First-principles data

| compound | system | functional | HOMO level, with the atom-side vacuum level as zero [eV] | lowest unoccupied level relative to vacuum on the atom side [eV] |
|---|---|---|---|---|
| Mg adatom on free-standing 1L 1H-MoSe<sub>2</sub> with one top-face Se atom exchanged for O | where it lands from above, in a periodic sheet of 81 atoms | HSE06+rVV10 on r2SCAN+rVV10 geometries | -4.57 | -3.88 |
| lone lead adatom on suspended monolayer 1H-MoSe<sub>2</sub> with one Mo and three of its coordinating Se atoms missing, cut from the upper surface | where it lands from above, in a periodic sheet of 77 atoms | r2SCAN+rVV10 | -5.02 | -4.59 |
| lone cesium adatom on suspended monolayer 1H-MoSe<sub>2</sub> with one Mo and three of its coordinating Se atoms missing, cut from the upper surface | where it lands from above, in a periodic sheet of 77 atoms | r2SCAN+rVV10 | -4.36 | -3.85 |
| one Ca atom on free-standing monolayer 1H-MoSe2 with a vacancy of one Mo and all its six Se neighbours | where it lands, in a periodic sheet of 74 atoms | HSE06+rVV10 on r2SCAN+rVV10 geometries | -5.59 | -5.05 |
| one Pb atom on free-standing monolayer GaSe with one Se vacancy in the upper face | where it lands from above, in a periodic sheet of 63 atoms | r2SCAN+rVV10 | -5.29 | -4.49 |
| one Nb atom on free-standing monolayer 1T-PtS2 with two S vacancies, one in each face and as close as they can be | where it lands, in a periodic sheet of 46 atoms | r2SCAN+rVV10 | -5.40 | -4.85 |
| one Cd atom on free-standing monolayer 1H-MoSe2 with two Se vacancies, one in each face and as close as they can be | where it lands, in a periodic sheet of 79 atoms | HSE06+rVV10 on r2SCAN+rVV10 geometries | -5.13 | -4.17 |
| Hf adatom on a free-standing 1T-HfSe<sub>2</sub> monolayer containing a single top-layer Se vacancy | where it lands from above, in a periodic sheet of 47 atoms | r2SCAN+rVV10 | -4.90 | -4.53 |